Calculated properties

Crystal & Symmetry & System & Method & Remark & Result \\
\hline
a-InGaZnO (In:Ga:Zn = 5:1:6) & - & Zn atom (bonded to 4 O; 3.40 Å from the defect) at an O vacancy holding two H (charge +2; as one H on metal and a hydroxyl; the missing O was bonded to 3 In; nearest metals In at 2.0 Å, In at 2.3 Å, In at 2.6 Å, In at 2.9 Å and In at 3.3 Å) & HSE06 on r2SCAN geometries & such values missed their lab check; a learned potential made the glass & ⁶⁷Zn C_Q 23.9 MHz \\
amorphous ternary oxide containing indium and zinc in a mole ratio of 2 to 1 & - & O atom (bonded to 4 In; 2.90 Å from the defect) at an O vacancy (charge 0; the missing O was bonded to 3 In; nearest metals In at 1.6 Å, In at 2.0 Å, In at 2.3 Å, In at 3.6 Å and In at 3.6 Å) & r2SCAN meta-GGA & not checked against measurements; a learned potential made the glass; it may ionize in a larger cell; with the core hole its sign may differ & O 1s binding energy shift in the initial-state approximation, relative to the O mean in the pristine film -0.24 eV; initial-state O 1s core-level binding energy shift relative to the same atom in the defect-free structure -0.12 eV \\
aqueous cleavage of the B-O bond of [BF3-OH]⁻ by HF with H3O⁺ & - & 1 M pre-complexed etchant, +3 explicit H2O, direct reaction, no adduct formed & PBE0-D3(BJ)/SMD//B3LYP-D4 & this method missed its lab check & free energy of activation ΔG_act (25 °C, max. rise from reactants or any prior minimum) 89.2 kJ mol⁻¹; per-bond log10 TST rate (rate in s⁻¹) for 1 M preassociated etchant at T = 25 °C -2.8 \\
gas-phase reaction HfCpCl3 + Si(OSiH3)3 → HfCpCl2 + SiCl(OSiH3)3 & - & second reactant: a molecular model of an E′ centre, which is a threefold Si with an unpaired electron; surface modeled: silica & ωB97M-V//ωB97X-D3(BJ) & not checked against measurements; strong spin-orbit coupling is left out & enthalpy of reaction at 298 K -22.1 kJ mol⁻¹; reaction free energy ΔG at 100 °C and 1 bar -19.8 kJ mol⁻¹; reaction free energy ΔG at 200 °C and 1 bar -19.0 kJ mol⁻¹; reaction free energy ΔG at 300 °C and 1 bar -18.1 kJ mol⁻¹; reaction free energy ΔG at 400 °C and 1 bar -17.2 kJ mol⁻¹ \\
Ni at the Σ11 [11̄0] symmetric tilt grain boundary with (113) boundary plane in fcc Rh & - & substitutional solute on the Rh site, 2.78 atoms nm⁻² & LDA + Landauer transport & the same calculation in r2SCAN missed its lab check on pure metals' clean boundaries; what a magnetic solute adds depends strongly on the functional; the functionals differ on the solute's moment; may not be converged; its magnetic state is unsure & segregation-induced change in GB specific resistance 0.035 fΩ m²; area-specific resistance 0.236 fΩ m²; mean probability of electron backscattering at the interface 35.7 %; Landauer G/A 1.511 ×10¹⁵ S/m² \\
gaseous Sn & - & name: tin atom & ωB97M-V//ωB97X-D3(BJ) & not checked against measurements; an atom's spin-orbit lowering may be too small & adiabatic ionization energy 7.04 eV \\
gas-phase reaction BMe2(NSi2H6) → BMe2 + NSi2H6 & - & NSi2H6: disilylamido & a collision-limit estimate on ωB97M(2)//PBE0-D3(BJ) & not checked against measurements & log10 k_∞ (s⁻¹), upper bound, 200 °C -42.5; log10 k_∞ (s⁻¹), upper bound, 300 °C -31.5; log10 k_∞ (s⁻¹), upper bound, 400 °C -23.8 \\
amorphous Ga-Zn oxide (Ga:Zn = 5:1) & - & Ga atom (bonded to 5 O; 3.17 Å from the defect) at an O vacancy holding one H (charge -1; as H on metal; the missing O was bonded to 3 Ga; nearest metals Ga at 1.5 Å, Ga at 1.7 Å, Ga at 2.1 Å, Ga at 3.2 Å and Ga at 3.4 Å) & HSE06 on r2SCAN geometries & such values missed their lab check; a learned potential made the glass; metals trap two of the electrons, and in HSE06 such forms are almost never as stable as charge +1 & ⁷¹Ga quadrupolar coupling constant C_Q 20.5 MHz \\
amorphous In-Ga oxide (In:Ga = 1:2) & - & In atom (bonded to 6 O; to 5 O without the defect; 2.55 Å from the defect) at interstitial H (charge -1; as a hydroxyl; nearest metals Ga at 2.5 Å, In at 2.6 Å, Ga at 2.6 Å, In at 2.8 Å and Ga at 2.9 Å) & HSE06 on r2SCAN geometries & such values missed their lab check, which had only other elements; a learned potential made the glass; metals trap two of the electrons, and in HSE06 such forms are almost never as stable as charge +1; includes a lasting rearrangement of the glass & QCC C_Q for In-115 191 MHz \\
Si–C bond cleavage by aqueous F⁻ in the low-k organosilicate cluster model SiF₃-CH₃ & - & 1 further explicit water, etchant at 1 mol/L, associative path & ωB97M-V/SMD//B3LYP-D4 & this method missed its lab check; no saddle was found, so a constrained structure stands in for it; with so few waters the separated reactants lie too high, so the etchant seems too reactive & electronic energy of transition state 1 (silicon–fluorine bond formation) referenced to the infinitely separated reactants -12.5 kJ mol⁻¹ \\
Al₂Lu & Fd3̄m & disorder due to antisite defects, LRO parameter 0.01, ordered = 1, random = 0 & DFT (PBEsol) & the lattice partly rebuilt itself on relaxing; a cell changed shape, which a film might not allow & rms displacement u_rms of atoms from their lattice sites 1.3 Å; largest principal strain against the perfect crystal at equal volume (in any cell, uncertain by up to 2 points) 6.8 % \\
gas-phase dissociation InMe2(NCO)⁺ → InMe(NCO)⁺ + CH3 & - & - & ωB97M-V//ωB97X-D3(BJ) & not checked against measurements & D(0 K) 0.65 eV \\
the reaction Zn(C2H5)2F* + MoF4* → Mo(C2H5)F4* + Zn(C2H5)F* on Mo(110) & - & - & r2SCAN+rVV10//rev-vdW-DF2 & this method puts whole depositions too far uphill; a bond is so stretched that an adsorbate may be little more than its pieces & ΔE_rxn (species adsorbed separately) 0.17 eV \\
GaF₃(011̄2) (6-fold coordinated site) & - & reaction Ga(hfac)* + F* + Hhfac(g) → Ga(hfac)2* + HF(g) at a top Ga atom (originally bonded to 6 F), simulation cell with a 2.01 nm² cross-section parallel to the surface & rev-vdW-DF2//r2SCAN+rVV10 & not checked against measurements; a state may be metastable & energy of reaction for ligand uptake 0.31 eV \\
amorphous In-Ga-Zn oxide (In:Ga:Zn = 4:1:1) & - & In atom (bonded to 5 O; 3.24 Å from the defect) at an O vacancy holding two H (charge 0; as two H on metals; the missing O was bonded to 2 In, 1 Ga and 1 Zn; nearest metals Ga at 2.0 Å, In at 2.4 Å, Zn at 2.4 Å, In at 2.5 Å and In at 3.2 Å) & HSE06 on r2SCAN geometries & such values missed their lab check, which had only other elements; a learned potential made the glass & QCC C_Q for In-115 319 MHz \\
dipolar dissociation (DD) channel e⁻ + TaCl₂(NH₂) → [NH₂]⁻ + [TaCl₂]⁺ + e⁻ (gas phase) & - & - & ωB97M-V//ωB97X-D3(BJ) & not checked against measurements; a ground state's spin is unsure; spin-contaminated & E_th (thermochemical, 0 K) 11.61 eV \\